DFT results

zinc-blende carborundum, Nᵢ, 3C polytype, charge +2, spin 1/2, about C2v symmetry, nucleus: Si with 4 C at 1.84 to 1.89 Å, 2.65 Å from the atom with the most spin, mean of 2 alike by HSE06 → spin-up minus spin-down electron count in the atom's Voronoi cell 0.058 electrons, N_s↑ − N_s↓ in the atom's PAW sphere 0.006 electrons, N_p↑ − N_p↓ in the atom's PAW sphere 0.039 electrons, N_d↑ − N_d↓ in the atom's PAW sphere 0.010 electrons
diamond cubic elemental silicon, Siᵢ, charge +1, spin 1/2, about C3v symmetry, nucleus: Si with 4 Si at 2.35 to 2.36 Å, 5.68 Å from the atom with the most spin, mean of 3 alike by DD-PBE0 on HSE06 geometries (remark: this charge is never the stable one) → spin-up minus spin-down electron count in the atom's Voronoi cell 0.003 electrons
α-quartz silicon(IV) oxide in P3₂21, nearest-neighbor Ge_Si–Oᵢ pair, charge +1, spin 1/2, about C1 symmetry, nucleus: Si with 4 O at 1.61 to 1.64 Å, 3.22 Å from the atom with the most spin by DD-PBE0 on HSE06 geometries → spin-up minus spin-down electron count in the atom's Voronoi cell 0.000 electrons
beta-Si3N4 in P63/m, P on Si's site next to P on Si's site, charge +1, spin 1/2, about C1 symmetry, nucleus: P with 4 N at 1.68 to 2.08 Å, part of the defect and with the most spin by DD-PBE0 on HSE06 geometries (remark: this charge is never the stable one) → spin-up minus spin-down electron count in the atom's Voronoi cell 0.439 electrons
monoclinic hafnium(IV) oxide, Cuᵢ, charge +2, spin 1/2, about Ci symmetry, nucleus: Hf with 7 O at 2.04 to 2.23 Å and 1 Cu at 2.55 Å, 2.55 Å from the atom with the most spin, mean of 2 alike by r²SCAN on HSE06 geometries → spin-up minus spin-down electron count in the atom's Voronoi cell -0.006 electrons